Calculated properties

1. rhombohedral C4Cr3Tc2 [R3m]: r²SCAN volume 9.2 Å³ per atom
2. orthorhombic CuHfSe3Tl [Cmcm]: r²SCAN+rVV10 magnetic moment 0.00 μB per atom
3. rhombohedral KO6Te2 [R-3m]: r²SCAN electronic permittivity by r2SCAN 5.28
4. FeB4O7 [Cmcm]: r²SCAN+U density 3.79 g/cm³, energy above competing phases 7 meV/atom
5. hexagonal Ga2GeNi3 [P6/mmm], spin-orbit: if heavy: phonons alone in r²SCAN, at 300 K phonon-limited resistivity at 300 K 9.88 μΩ cm, mean free path of electrons at 300 K in r2SCAN, with any correction for spin-orbit coupling 11.7 nm
6. orthorhombic Ga2InN3 [Cmc2_1]: r²SCANh calculated band gap 2.10 eV
7. trigonal AsBaCs4O12Sb3Sr3 [P3]: Boltzmann equation in r²SCAN share of the lattice thermal conductivity that is tunnelling between modes at 300 K by the Boltzmann equation in r2SCAN 20.91 %, ratio of the best direction's lattice thermal conductivity to the worst's at 300 K by the Boltzmann equation in r2SCAN 2.35, lattice thermal conductivity in its worst direction at 300 K by the Boltzmann equation in r2SCAN 0.54 W/(m K), mean width of the phonons, as a share of their frequency, at 300 K by the Boltzmann equation in r2SCAN 4.38 %, mean lattice thermal conductivity in r2SCAN at 300 K 1.03 W/(m K)
8. orthorhombic zinc monoarsenide [Pbca], (001) facet: r²SCAN+rVV10 surface energy 0.71 J/m²
9. hexagonal Al2GaKP4Sn [P6_3mc]: r²SCAN+rVV10 volume 22.9 Å³ per atom
10. hexagonal AsKMgO4 [P6_3]: r²SCAN magnetic moment 0.00 μB per atom
11. monoclinic BeCu2Re6S8Te3 [C2/c]: r²SCAN magnetic moment 0.00 μB per atom
12. tetragonal HgSe2Zn [I-42d]: r²SCAN magnetic moment 0.00 μB per atom
13. orthorhombic GaInS2Se [Cmc2_1]: TASK calculated band gap 2.70 eV
14. π-SnSe [P213]: GGA-PBEsol magnetic moment 0.00 μB per atom
15. rhombohedral Li3N4Nb2 [R-3m]: r²SCAN density 4.97 g/cm³, energy above competing phases 80 meV/atom, cohesive energy 5.11 eV/atom, states at Fermi level 0.38 per eV per atom
16. rhombohedral Mg3NiO8Si2 [R-3m], (11-20) facet: r²SCAN+U surface energy 1.96 J/m²